When a Zn atom (bonded to 4 O at 1.94 to 2.02 Å) in amorphous In-Ga-Zn oxide (In:Ga:Zn = 1:1:4) (defect-free, quenched sample 3) is calculated with DFT (r2SCAN) (remark: such values missed their lab check; a learned potential made the glass), the quadrupole coupling C_Q of ⁶⁷Zn is 21.3 MHz and the field-gradient asymmetry η is 0.49.

We ran DD-RSH-CAM on W at an interstitial site in ferroelectric lithium tantalate and found that its distance from the W atom to its nearest neighbour, O (charge +1) is 2.11 Å and its distance from the W atom to its nearest neighbour, O (charge 0) is 2.13 Å.

We ran ωB97M-V/SMD//B3LYP-D4 on the second transition state in the aqueous cleavage of the Ge-O bond of Ge(OH)3-OSiH3 (a cluster model of SiGe's oxide) by water (3 further explicit waters, in pure water, associative path; at this point: 2 H transfers) and found that its Ge-O Wiberg bond order (bond to the leaving group) is 0.57, its intrinsic atomic orbital charge on the central Ge is 1.72 e and its intrinsic atomic orbital charge on the leaving O is -1.02 e.

We ran HSE06-D3//r²SCAN+rVV10 on CO2 on an a-InGaZnO4 surface with an OH density of 6.9 nm⁻² (coverage 0.86 per nm², reacted: CHO3 (with OH from the surface, on In and Zn)) (remark: not checked against measurements; one small patch, and a learned potential made the glass; the surface is metastable, as it has a lower form; other products may be lower) and found that its reactive adsorption energy from the gas (negative if exothermic) is -1.07 eV.

We ran r²SCAN-D4//PBE0-D3(BJ) on the gas-phase reaction CH3NHCH2CH2N(CH3)CH3 → CH3N(CH2)CH3 + CH3NHCH2 (remark: not checked against measurements) and found that its reaction enthalpy at 298 K is 264.3 kJ/mol.

We ran CCSD(T)//ωB97X-D3(BJ) on the gas-phase dissociative ionization e⁻ + Sb(NMe2) → Sb + NMe2⁺ + 2 e⁻ (remark: not checked against measurements; a ground state's spin is unsure; the ion is taken intact, though it has a lower isomer) and found that its thermochemical threshold energy at 0 K is 10.74 eV.

We ran r²SCAN+rVV10 on the reaction Ru(tmm)(CO)3 → Ru(tmm)(CO)2* + CO* (Ru(tmm)(CO)3 = tricarbonyl(trimethylenemethane)ruthenium) at a full inhibitor layer of 1,3-dimethylimidazol-2-ylidene (bound by IMe → C5H7N2* + ½ H2; 3.8 per nm²) on clean ruthenium (0001) surface (1.57 nm² cell) (remark: not checked against measurements; from a constrained structure, not a true saddle) and found that its transition-state energy (relative to the separated reactants) is 3.55 eV, its activation barrier (from the adsorbed state) is 4.09 eV and its shift of the transition-state energy by the inhibitor (inhibited less uninhibited surface, each at its best site) is 7.49 eV.

When a missing P atom in zinc-blende indium(III) phosphide (net spin 0 μB at charge +1 and 1 μB at charge 0) is calculated with HISS (remark: one charge is never the lowest (negative U); such values missed their lab check), the emission width at 0 K (hole capture at charge 0) is 0.14 eV.

We ran hybrid DFT (HSE06) on an O vacancy (charge +1; the missing O was bonded to 2 In and 1 Ga; nearest metals In at 2.1 Å, In at 2.3 Å, Ga at 3.3 Å, In at 3.4 Å and In at 3.6 Å) in amorphous In-Ga-O with In:Ga = 1:1 (remark: not checked against measurements; a learned potential made the glass; it may ionize in a larger cell) and found that its energy relative to the mean of the two neighbouring charge states (positive if this form is never stable) is 0.29 eV.

We ran harmonic transition-state theory on rev-vdW-DF2 on the reaction CH3CNCH3* → CH3NCCH2* + H* on Ru/Si-terminated CsCl-type RuSi(110) (remark: this method missed its lab check on barriers) and found that its log10 of the forward rate constant in s⁻¹ (200 °C) is 2.6, its log10 of the forward rate constant in s⁻¹ (300 °C) is 4.0, its log10 of the forward rate constant in s⁻¹ (400 °C) is 5.1 and its log10 of the backward rate constant in s⁻¹ (300 °C, per site at unit coverages) is 9.0.

When the decomposition of surface-bound NH3 to surface-bound NH2 and H on Rh(111) with 6.0 coadsorbed NH per nm² (1.01 nm² cell) is calculated with harmonic transition-state theory on optB88-vdW//rev-vdW-DF2 (remark: the same calculation in rev-vdW-DF2 missed its lab check on clean surfaces' barriers), the log10 of the forward rate constant in s⁻¹ (200 °C) is 1.5, the log10 of the forward rate constant in s⁻¹ (300 °C) is 3.5, the log10 of the forward rate constant in s⁻¹ (400 °C) is 4.9, the log10 of the backward rate constant in s⁻¹ (300 °C, per site at unit coverages) is 6.1 and the log10 of the reaction probability per collision from the gas (300 °C, if the layer doesn't block it) is -6.7.

When a pair of neutral Na and Rb atoms in vacuum (lowest electronic state found, spin-unrestricted) is calculated with scalar-relativistic CCSD(T) (remark: unlike r2SCAN's), the net number of unpaired spins (0.8 Å apart) is 0.00.

When an Os atom occupying a Si lattice site in 4H-silicon carbide (on the hexagonal site of Si, net spin 0 μB at charge 0 and 1 μB at charge -1) is calculated with HISS (remark: such barriers missed their lab check, and real ones can be far lower), the classical capture barrier from the configuration-coordinate curves (electron capture at charge 0) is 0.05 eV and the Marcus capture barrier (electron capture at charge 0) is 0.05 eV.

We ran RPBE//r²SCAN+rVV10 on the etch step (*Si)2(*SiF)GeF + HF(g) → (*Si)(*SiF)GeF2 + *SiH (HF breaking the Ge-Si back bond) on Si0.5Ge0.5(100) 2×1 with a single F bonded to each dimer atom (at a site where one Ge atom starts bonded to F at 1.74, Si at 2.40, Si at 2.41, Si at 2.46 Å, 1.22 nm² cell) (remark: not checked against measurements; one random arrangement of the alloy) and found that its adsorption energy before reaction (negative if bound) is -0.11 eV and its reaction energy (from the separated reactants to the product) is 0.45 eV.

When a Ga atom (bonded to 5 O; 3.63 Å from the defect) at an O vacancy holding one H (charge -1; as H on metal; the missing O was bonded to 1 In, 1 Ga and 1 Zn; nearest metals Zn at 1.5 Å, Ga at 1.6 Å, In at 2.4 Å, Ga at 3.1 Å and Zn at 3.3 Å) in a-InGaZnO (In:Ga:Zn = 1:3:2) is calculated with DFT (r2SCAN) (remark: such values missed their lab check; a learned potential made the glass; the structure isn't a minimum in HSE06; metals trap two of the electrons, and in HSE06 such forms are almost never as stable as charge +1), the quadrupole coupling C_Q of ⁷¹Ga is -23.3 MHz and the field-gradient asymmetry η is 0.60.

When tetragonal (P42/nmc) Hf0.5Zr0.5O2 with Ga on 6.25% of the cation sites, Sc on 6.25% of the cation sites and compensating vacancies on 3.12% of the O sites (stress-free, one quasi-random Hf14Zr14Ga2Sc2O62 cell) is calculated with DFT (LDA) (remark: not checked against measurements), the shortest edge of the pseudocubic cell is 5.019 Å, the middle edge of the pseudocubic cell is 5.026 Å and the longest edge of the pseudocubic cell is 5.030 Å.

We ran r²SCAN-D4/SMD//B3LYP-D4 on the solution-phase reaction H2O + GeH2(SiH3)2 → H2 + GeH(OH)(SiH3)2 (solvent: water) (undissociated molecules at 1 mol/L in pure water, no explicit solvent) (remark: checked against only a few measurements) and found that its Gibbs energy of reaction at 25 °C is 6.6 kJ/mol.

When an extra Rh atom in amorphous Al2O3 (charge -1, Fermi level at mid-gap, mean over cells' lowest sites) is calculated with r²SCAN+rVV10 on r²SCAN geometries (remark: not checked against measurements; a learned potential made the glass), the solution energy (against bulk Rh) is 3.85 eV and the solution energy (against a free Rh atom) is -1.94 eV.

We ran HSE06 on r²SCAN geometries on hexagonal SiC (4H, P6₃mc) containing 7.6×10²⁰ Te atoms/cm³ in place of 1.56% of the Si atoms (periodic array of neutral dopants, site beside 4 C (hexagonal), at the undoped r2SCAN lattice, site symmetry 3m, no spin-orbit coupling) (remark: not checked against measurements) and found that its computed band gap of the undoped host is 3.136 eV.

When gaseous SOF2 (name: thionyl fluoride) is calculated with r²SCAN-D4//ωB97X-D3(BJ) (remark: this method's mean absolute error is over its lab check's limit), the adiabatic electron affinity is 1.27 eV.

We ran scalar-relativistic MP2 on a pair of neutral Ti and Kr atoms in vacuum (lowest electronic state found, head-on collision, by centre-of-mass energy) (remark: not checked against measurements) and found that its distance of closest approach (at 1 eV) is 2.398 Å, its distance of closest approach (at 3 eV) is 2.029 Å, its distance of closest approach (at 10 eV) is 1.687 Å, its distance of closest approach (at 30 eV) is 1.381 Å, its distance of closest approach (at 100 eV) is 1.064 Å and its distance of closest approach (at 300 eV) is 0.807 Å.

When the reaction [C4H9O3P]H* + MoOCl4 → [C4H9O3P]MoOCl3* + HCl at a full inhibitor layer of butylphosphonic acid (bound by BuPO3H2 + OH* → PC4H10O3* + H2O; 3.4 per nm²), less one molecule per cell, on amorphous SiO2 surface bearing 4.1 OH groups per nm² (1.45 nm² cell) is calculated with r²SCAN+rVV10 (remark: not checked against measurements; a chelated product may be lower; one patch of a glass that a learned potential made; the slab has a lower form), the reaction energy (from the separated reactants to the separated products) is 0.79 eV.

When the dissociation of SiH2N(C(CH3)(NCH3))(CH3)* into Me-amd* and SiH2* on the Ni-terminated δ-Ni2Si(100) surface (axes b < a < c) (Me-amd: N,N'-dimethylacetamidinate) is calculated with optB88-vdW//rev-vdW-DF2 (remark: not checked against measurements), the reaction energy (each species adsorbed separately) is 0.28 eV.

When a Cl atom (in Cl4Si2; bonded to Si; Cl-Si 2.05 Å) of reacted Si2Cl6 (split into Cl4Si2 (on O and Zr) and 2 × Cl (on Zr)) on clean m-ZrO2(-111) (coverage 0.75 per nm²) is calculated with PBEsol ΔSCF on r²SCAN+rVV10 geometries (remark: its lab check passed, but had no case like this; other products may be lower), the core-level Cl 2p3/2 binding energy (from the vacuum level of the adsorbate-free surface, calibrated to one measured line) is 205.63 eV.